DFT (r2SCAN) predicts that L21 InPd2Tm has a V/N of 19 A^3/atom.
DFT (r2SCAN) predicts that AlHF2 (No. 1) has a V/N of 10 A^3/atom.
r2SCAN+rVV10 gives HgBe2F6 (C2/c) a V/N of 12 A^3/atom.